Computed values

Crystal & Space group & Method & Result \\
\hline
orthorhombic Ti$_{5}$ON$_{4}$ & Immm & r2SCAN & formation energy -2.09 eV per atom \\
hexagonal CoTe & P6$_{3}$/mmc & G0W0 from r²SCAN & lifetime of electrons at 2 eV by G0W0 3.3 fs; inelastic mean free path of electrons at 2 eV by G0W0 1.2 nm; inelastic mean free path of electrons at 5 eV by G0W0 2.0 nm; lifetime of holes at 2 eV by G0W0 3.2 fs; inelastic mean free path of holes at 2 eV by G0W0 0.47 nm \\